When the gas-phase reaction AlMeCl2(thf) → AlMeCl2 + THF (thf: tetrahydrofuran) is calculated with a collision-limit estimate on PBE0-D3(BJ) (remark: not checked against measurements), the log10 of an upper bound on the high-pressure rate constant in s⁻¹ (200 °C) is 5.2, the log10 of an upper bound on the high-pressure rate constant in s⁻¹ (300 °C) is 7.6 and the log10 of an upper bound on the high-pressure rate constant in s⁻¹ (400 °C) is 9.3.
We ran a collision-limit estimate on r²SCAN-D4//PBE0-D3(BJ) on the gas-phase reaction Mg(Me-amd)2 → Mg(Me-amd) + Me-amd (Me-amd: N,N'-dimethylacetamidinato) (remark: not checked against measurements) and found that its log10 of an upper bound on the high-pressure rate constant in s⁻¹ (200 °C) is -24.2, its log10 of an upper bound on the high-pressure rate constant in s⁻¹ (300 °C) is -16.3 and its log10 of an upper bound on the high-pressure rate constant in s⁻¹ (400 °C) is -10.8.
We ran a collision-limit estimate on CCSD(T)//PBE0-D3(BJ) on the gas-phase reaction CuMe → Cu + Me (remark: not checked against measurements; the program warned about an electronic state) and found that its log10 of an upper bound on the high-pressure rate constant in s⁻¹ (200 °C) is -11.1, its log10 of an upper bound on the high-pressure rate constant in s⁻¹ (300 °C) is -6.3 and its log10 of an upper bound on the high-pressure rate constant in s⁻¹ (400 °C) is -3.0.
When the gas-phase reaction RhCl(PF3)2 → RhCl(PF3) + PF3 is calculated with a collision-limit estimate on PBE0-D3(BJ) (remark: not checked against measurements; spin-orbit coupling is treated only roughly; a ground state's spin is unsure), the log10 of an upper bound on the high-pressure rate constant in s⁻¹ (200 °C) is -2.5 and the log10 of an upper bound on the high-pressure rate constant in s⁻¹ (300 °C) is 1.4.
We ran a collision-limit estimate on PBE0-D3(BJ) on the gas-phase reaction Cr(iPr-amd)3 → Cr(iPr-amd)2 + iPr-amd (iPr-amd: N,N'-diisopropylacetamidinato) (remark: not checked against measurements) and found that its log10 of an upper bound on the high-pressure rate constant in s⁻¹ (300 °C) is -1.8 and its log10 of an upper bound on the high-pressure rate constant in s⁻¹ (400 °C) is 1.8.
We ran a collision-limit estimate on PBE0-D3(BJ) on the gas-phase reaction Ta(GeH3)Cl4 → TaCl4 + GeH3 (remark: not checked against measurements) and found that its log10 of an upper bound on the high-pressure rate constant in s⁻¹ (200 °C) is -1.1 and its log10 of an upper bound on the high-pressure rate constant in s⁻¹ (300 °C) is 2.2.
When the gas-phase reaction Cu(nacnac)(PH3) → Cu(nacnac) + PH3 (nacnac: N,N'-dimethyl-2,4-pentanediiminato) is calculated with a collision-limit estimate on r²SCAN-D4//PBE0-D3(BJ) (remark: not checked against measurements), the log10 of an upper bound on the high-pressure rate constant in s⁻¹ (200 °C) is 3.1, the log10 of an upper bound on the high-pressure rate constant in s⁻¹ (300 °C) is 5.6 and the log10 of an upper bound on the high-pressure rate constant in s⁻¹ (400 °C) is 7.4.
We ran a collision-limit estimate on ωB97M-V//PBE0-D3(BJ) on the gas-phase reaction W(SiMe3)F5 → WF5 + SiMe3 (remark: not checked against measurements) and found that its log10 of an upper bound on the high-pressure rate constant in s⁻¹ (200 °C) is -1.2.
When the gas-phase reaction CuCp(NH3) → CuCp + NH3 is calculated with a collision-limit estimate on CCSD(T)//PBE0-D3(BJ) (remark: not checked against measurements), the log10 of an upper bound on the high-pressure rate constant in s⁻¹ (200 °C) is -0.9, the log10 of an upper bound on the high-pressure rate constant in s⁻¹ (300 °C) is 2.2 and the log10 of an upper bound on the high-pressure rate constant in s⁻¹ (400 °C) is 4.3.
We ran a collision-limit estimate on PBE0-D3(BJ) on the gas-phase reaction Mo(CO)5(PF3) → Mo(CO)5 + PF3 (remark: not checked against measurements) and found that its log10 of an upper bound on the high-pressure rate constant in s⁻¹ (200 °C) is 1.1, its log10 of an upper bound on the high-pressure rate constant in s⁻¹ (300 °C) is 4.2 and its log10 of an upper bound on the high-pressure rate constant in s⁻¹ (400 °C) is 6.3.
When the gas-phase reaction ReMe(CO)5 → Re(CO)5 + Me is calculated with a collision-limit estimate on r²SCAN-D4//PBE0-D3(BJ) (remark: not checked against measurements), the log10 of an upper bound on the high-pressure rate constant in s⁻¹ (200 °C) is -5.0, the log10 of an upper bound on the high-pressure rate constant in s⁻¹ (300 °C) is -1.0 and the log10 of an upper bound on the high-pressure rate constant in s⁻¹ (400 °C) is 1.8.
We ran a collision-limit estimate on r²SCAN-D4//PBE0-D3(BJ) on the gas-phase reaction [Ca(Me-amd)2]2 → 2 Ca(Me-amd)2 (Me-amd: N,N'-dimethylacetamidinato) (remark: not checked against measurements) and found that its log10 of an upper bound on the high-pressure rate constant in s⁻¹ (200 °C) is -0.5, its log10 of an upper bound on the high-pressure rate constant in s⁻¹ (300 °C) is 2.9 and its log10 of an upper bound on the high-pressure rate constant in s⁻¹ (400 °C) is 5.3.